Computed values

r2SCAN+rVV10 run on ZrSiSe (zirconium silicon selenide) in Pnma, #62 finished: density = 5.85 g/cm³, formation energy with respect to competing phases = 184 meV per atom, crystal binding energy relative to isolated atoms = 5.55 eV/atom, DOS(EF) = 0.13 per eV per atom [experimental value: ZrSiSe (tetragonal, P4/nmm): density = 5.98 g/cm³ (X-ray density)]
r²SCAN run on TaPd12Al3 in P4/mmm finished: magnetization M = 0.00 μB/atom
r2SCAN+rVV10 run on Ca2Y2Te5 in P-3m1, #164 finished: bulk modulus K = 31 GPa
GGA-PBEsol run on Hf2Zr2Hg2C3(0001) surface in P-3m1, #164 finished: WF = 4.21 eV